First-principles data

At the r²SCAN level, monoclinic CsLiHg₂Br₆ [C2/m] shows an ion-clamped dielectric constant (r²SCAN) of 4.06.

At the r²SCAN level, orthorhombic Mg₃OsH₆ [Amm2] shows an ion-clamped dielectric constant (r²SCAN) of 5.06.